Substitutional Ga on the Zn site (Ga(Zn)) in orthorhombic ordered Mg0.5Zn0.5O (space group I212121) ((100)-oriented, in-plane biaxial strain of -1%, 1 of 8 sites doped) was studied in DFT (PBEsol), where its lattice parameter a equals 4.497 Å, its lattice parameter b equals 4.645 Å, its cell length c equals 9.100 Å, its average distance from the impurity site to the 4 nearest atoms equals 1.893 Å and its per-atom volume change ΔV/V0 equals 0.753 %.